Calculated properties

We ran r2SCAN-D4//ωB97X-D3(BJ) on the gas-phase dissociative ionization e⁻ + SeMe(OtBu) → Se(OtBu)⁺ + CH3 + 2 e⁻ (remark: not checked against measurements) and found that its thermodynamic threshold (T = 0 K) is 10.37 eV.
We ran r2SCAN-D4//ωB97X-D3(BJ) on the gas-phase ion-pair formation e⁻ + AsMe2(tBu) → AsMe(tBu)⁺ + CH3⁻ + e⁻ (remark: not checked against measurements) and found that its thermodynamic threshold (T = 0 K) is 9.99 eV.
When the gas-phase dissociative ionization e⁻ + W(CO)4(NCMe) → W(CO)4⁺ + MeCN + 2 e⁻ (NCMe: acetonitrile) is calculated with ωB97M-V//ωB97X-D3(BJ) (remark: not checked against measurements; far from the other functionals), the thermodynamic threshold (T = 0 K) is 9.50 eV.
We ran B2GP-PLYP-D3(BJ)//ωB97X-D3(BJ) on the gas-phase dissociative ionization e⁻ + Pt(NH2)(acac) → Pt(acac)⁺ + NH2 + 2 e⁻ (acac: acetylacetonato) (remark: not checked against measurements) and found that its thermodynamic threshold (T = 0 K) is 10.66 eV.
When the gas-phase dissociative electron attachment e⁻ + Cr(CO)5(CNMe) → Cr(CO)4(CNMe)⁻ + CO (CNMe: methyl isocyanide) is calculated with PBE0-D3(BJ)//ωB97X-D3(BJ) (remark: not checked against measurements; the double hybrid and the other functionals disagree), the thermodynamic threshold (T = 0 K) is 0.18 eV.
We ran CCSD(T)//ωB97X-D3(BJ) on the gas-phase dissociative electron attachment e⁻ + InMe2(dmp) → InMe(dmp)⁻ + CH3 (dmp: 3-dimethylaminopropyl) (remark: not checked against measurements) and found that its thermodynamic threshold (T = 0 K) is 1.94 eV.
When the gas-phase dissociative ionization e⁻ + Sn(dmae)2 → Sn(dmae)⁺ + dmae + 2 e⁻ (dmae: 2-dimethylaminoethoxo) is calculated with r2SCAN-D4//ωB97X-D3(BJ) (remark: not checked against measurements), the thermodynamic threshold (T = 0 K) is 9.14 eV.
When the gas-phase dissociative ionization e⁻ + CrO2H(NMe2) → CrO2H⁺ (rearranged) + NMe2 + 2 e⁻ is calculated with ωB97M-V//ωB97X-D3(BJ) (remark: not checked against measurements; unsure, as CCSD(T) disagrees; the double hybrid and the other functionals disagree), the thermodynamic threshold (T = 0 K) is 10.13 eV.
When the gas-phase ion-pair formation e⁻ + TaF4(SMe) → TaF3(SMe)⁺ + F⁻ + e⁻ is calculated with CCSD(T)//ωB97X-D3(BJ) (remark: not checked against measurements), the thermodynamic threshold (T = 0 K) is 9.60 eV.
We ran r2SCAN-D4//ωB97X-D3(BJ) on the NbCl₄(thf)⁺ + Cl⁻ ion-pair channel in electron collisions with gas-phase NbCl₅(thf) (thf: tetrahydrofuran) (remark: not checked against measurements) and found that its thermodynamic threshold (T = 0 K) is 6.43 eV.
When dissociative ionization of gaseous TeH(NiPr₂) into Te(NiPr₂) + H⁺ + 2 e⁻ by electron impact is calculated with r2SCAN-D4//ωB97X-D3(BJ) (remark: not checked against measurements), the thermodynamic threshold (T = 0 K) is 15.92 eV.
When the gas-phase dissociative ionization e⁻ + RuH(iPr-amd)(CO)2 → RuH(CO)2⁺ + iPr-amd + 2 e⁻ (iPr-amd: N,N'-diisopropylacetamidinato) is calculated with B2GP-PLYP-D3(BJ)//ωB97X-D3(BJ) (remark: not checked against measurements), the thermodynamic threshold (T = 0 K) is 12.12 eV.
When the gas-phase dissociative ionization e⁻ + TiCl2(NMe2)2 → TiCl2(NMe2) + NMe2⁺ (rearranged) + 2 e⁻ is calculated with r2SCAN-D4//ωB97X-D3(BJ) (remark: not checked against measurements), the thermodynamic threshold (T = 0 K) is 9.19 eV.
We ran CCSD(T)//ωB97X-D3(BJ) on the gas-phase dissociative ionization e⁻ + BCl2(OtBu) → BCl2⁺ + OtBu + 2 e⁻ (remark: not checked against measurements) and found that its thermodynamic threshold (T = 0 K) is 13.22 eV.
When the gas-phase dissociative electron attachment e⁻ + Hf(SiH3)(NMe2)3 → Hf(NMe2)3⁻ + SiH3 is calculated with B2GP-PLYP-D3(BJ)//ωB97X-D3(BJ) (remark: not checked against measurements), the thermodynamic threshold (T = 0 K) is 2.97 eV.
When the gas-phase dissociative ionization e⁻ + MgCp(OSiMe3) → MgCp⁺ + OSiMe3 + 2 e⁻ is calculated with B2GP-PLYP-D3(BJ)//ωB97X-D3(BJ) (remark: not checked against measurements), the thermodynamic threshold (T = 0 K) is 11.66 eV.